Computed values

With r2SCAN, we obtain for HfSb (P213, no. 198) a magnetic moment of 0.0 Bohr magnetons per atom. With r²SCAN+rVV10, we obtain for GeSiS (C222, no. 21) a magnetic moment of 0.0 Bohr magnetons per atom. With r2SCAN, we obtain for Mg3W7N12 (P-31m, no. 162) a magnetic moment of 0.0 Bohr magnetons per atom. Calculations on Cr5Ge (P-3m1) with r2SCAN yield a magnetic moment of 0.3 Bohr magnetons per atom.